First-principles data

Crystal, Space group, System, Functional, Remark, Density of states N(E) averaged over approximately EF ± 0.4 eV [states/eV per atom]
tetragonal W₃Ta₂, No. 123, "vanadium-on-W substitution (site 3 of 4), 1/24 substitution", DFT-PBEsol, -, 0.617
trigonal Sn₃TaS₂Se₆, No. 156, "neutral Se vacancy (site 1 of 6), simulation box of 48 atoms", rVV10, "doubtful: the average over energy may be far from the value at the Fermi level itself, and can even change the other way", 0.226
UNi4Al, F-43m, -, AM05, -, 1.710
tetragonal AuMgCa₂, No. 123, -, DFT (LDA), -, 0.715